Calculated properties

| formula | case | functional | local magnetic moment in the atomic spheres of the Br at 17.28 fs [μ_B] | local magnetic moment in the atomic spheres of the Br at 38.39 fs [μ_B] | local magnetic moment in the atomic spheres of the Br at 64.73 fs [μ_B] | local magnetic moment in the atomic spheres of the Br at 98.61 fs [μ_B] | local magnetic moment in the atomic spheres of the Br at 134.61 fs [μ_B] |
|---|---|---|---|---|---|---|---|
| bare buckled-dimer Ge(100)-p(2×2) + Br (6.3 nm⁻²) | recoil ejection of Br from the surface, outermost Br coordinated to 1 Ge of the surface, one run after a 3.941 eV kick straight out along the normal, lateral cell area 1.28 nm², 0 K | r2SCAN molecular dynamics | 0.00 | 0.00 | 0.00 | 0.40 | 0.50 |